Calculated properties

W at the Σ3 (111)[1-10] symmetric tilt grain boundary in fcc Ir, one solute atom per 0.77 nm² by r2SCAN meta-GGA (remark: this method missed its lab check) -> E_seg,min (from a bulk Ir substitutional site, negative if bound) -0.08 eV